Computed values

| Crystal | Space group | Theory | Remark | Directional harmonic mean hole mass ⟨1/m_h*⟩⁻¹ [m_e] |
|---|---|---|---|---|
| C20H18 | C2 | r2SCAN+rVV10 | - | 3.049 |
| B-type Sc2O3 | C2/m | DFT (r2SCAN) | - | 1.308 |
| MgZn5S5Se | No. 156 | DFT (LDA) | - | 0.403 |
| calcium manganese fluoride CaMnF6 | No. 225 | OFR2 | doubtful | 5.518 |